Calculated properties

When Mg₄Rh₃Ir [R-3m] is calculated with DFT (PBEsol), the elastic constant C33 is 253.0 GPa, the elastic constant C44 is 55.74 GPa, the Poisson's ratio (Hill average) is 0.295, the longitudinal speed of sound in a polycrystal is 5.092 km/s, the transverse speed of sound in a polycrystal is 2.745 km/s and the elastic Debye temperature is 372.8 K.